1. bare (111) surface of cubic bixbyite In2O3, surface O atom (bonded to 3 In, and to Hf of the adsorbate; 0.2 Å below the adsorbate-free surface's top heavy atom; one of 3 alike) beside reacted HfCl4 (split into Cl3Hf (on In and O) and Cl (on In)), coverage 0.56 per nm²: r²SCAN+rVV10 (remark: other products may be lower) shortest bond length O-In 2.23 Å, longest bond length O-In 2.48 Å, bond length O-Hf (to the adsorbate) 2.04 Å